compound; space group; method; hole effective mass m_h* harmonically averaged over directions [m₀]
YLaNa2Se4; P2/m; r²SCAN-L; 0.619